DFT results

1. Pd5Pt4Al4 (space group I4/m): r2SCAN field gradient Vzz (Pt) 3.49 ×10²¹ V/m², field gradient's asymmetry (Pt) 0.40
2. Sc2ZrIr (space group No. 63): r2SCAN field gradient Vzz (Ir) 31.6 ×10²¹ V/m², field gradient's asymmetry (Ir) 0.06, quadrupole coupling size (Ir) 624 MHz, highest NQR line (Ir) 312 MHz
3. AuMo6Se6 (space group No. 12): r2SCAN+rVV10 field gradient Vzz (Au) -25.1 ×10²¹ V/m², field gradient's asymmetry (Au) 0.09, quadrupole coupling size (Au) 332 MHz, highest NQR line (Au) 166 MHz
4. Pd3AuB (space group C2/m): r2SCAN field gradient Vzz (Au) 7.23 ×10²¹ V/m², field gradient's asymmetry (Au) 0.00, quadrupole coupling size (Au) 95.6 MHz, highest NQR line (Au) 47.8 MHz
5. Sc3NiPt2 (space group P4/mmm): r2SCAN field gradient Vzz (Pt) -3.16 ×10²¹ V/m², field gradient's asymmetry (Pt) 0.00
6. SrCaAu (space group No. 107): r2SCAN field gradient Vzz (Au) -1.05 ×10²¹ V/m², field gradient's asymmetry (Au) 0.00, quadrupole coupling size (Au) 13.9 MHz, highest NQR line (Au) 6.96 MHz
7. Rb8AuI4Cl3 (space group No. 166): r2SCAN+rVV10 field gradient Vzz (Au) -2.98 ×10²¹ V/m², field gradient's asymmetry (Au) 0.00, quadrupole coupling size (Au) 39.4 MHz, highest NQR line (Au) 19.7 MHz
8. Cs2AgHgCl5 (space group No. 36): r2SCAN+rVV10 field gradient Vzz (Hg) -21.0 ×10²¹ V/m², field gradient's asymmetry (Hg) 0.66, quadrupole coupling size (Hg) 196 MHz, highest NQR line (Hg) 105 MHz